{"compound": "amorphous InGaZnO4", "system": "O atom (bonded to 1 In, 1 Ga and 2 Zn; 3.90 Å from the defect) at interstitial H (charge +1; as a hydroxyl; nearest metals Ga at 2.5 Å, Zn at 2.5 Å, Zn at 2.5 Å, Zn at 2.6 Å and Ga at 3.0 Å)", "method": "r²SCAN", "remark": "such values missed their lab check; a learned potential made the glass", "¹⁷O quadrupolar coupling constant C_Q [MHz]": -2.63, "asymmetry parameter η of the electric field gradient tensor": 0.12}